Mo2Ag2Cu [I4mm, #107] (+2.4% strain along [001], no Poisson relaxation) was studied in HISS, where its electronic density of states near the Fermi level (within about 0.2 eV) equals 0.601 states/eV per atom, its energy difference ΔE with respect to the unstrained lattice equals 5.614 meV/atom and its σ (uniaxial, tension positive) equals 4.285 GPa. Within r²SCAN+D3(BJ), TeP2O6F2 [P-3, #147] is found to have a lowest ω_opt(Γ) (< 0 if imaginary) of -29.77 cm⁻¹. Within PET-OMat-S (machine-learned potential), TiFeCuIn [F-43m, #216] (remark: not the ground state) is found to have a lowest ω_opt(Γ) (< 0 if imaginary) of 151.1 cm⁻¹. Within OFR2, NaIn3P2Se2 [P-4m2] is found to have a hole eff. mass (directional harmonic avg.) of 0.367 m_0. TiIrAgAl6 [P4mm, #99] was studied in PET-OMat-S (machine-learned potential), where its formation enthalpy equals -0.19 eV per atom. Within HSE06 hybrid DFT, Ta2CoAl3 [R-3m, #166] (under 10 GPa pressure) is found to have a V/N of 13.8 Å3/atom. KGaH2 [Cmcm, #63] was studied in rSCAN, where its electron effective mass equals 0.14 m_0. Ag2LiGaF6 [Fm-3m] was studied in r2SCAN meta-GGA (remark: doubtful), where its hole eff. mass (directional harmonic avg.) equals 2.773 m_0. H4SnP2F2 [C2/m, #12] (under biaxial strain of -3% in the (001) plane) was studied in HSE06+D3(BJ), where its computed min. direct gap equals 2.605 eV, its energy difference ΔE with respect to the unstrained lattice equals 5.923 meV/atom and its mean in-plane normal stress in the tension-positive convention equals -2.351 GPa. Pt5Cu [Cmmm, #65] was studied in HISS+SOC, where its V/N equals 14.5 Å3/atom. Ag2HgGeS3Se [Cm, #8] was studied in HSE12s, where its lowest ω_opt(Γ) (< 0 if imaginary) equals 29.15 cm⁻¹. TaAgAl [P4/nmm] was studied in PET-OMat-S (machine-learned potential), where its elastic stiffness constant C44 equals 49.86 GPa, its polycrystalline Poisson's ratio ν (Hill average) equals 0.353, its polycrystalline longitudinal sound velocity equals 4.057 km s⁻¹, its polycrystalline transverse sound velocity equals 1.935 km s⁻¹ and its θD^el equals 249.8 K.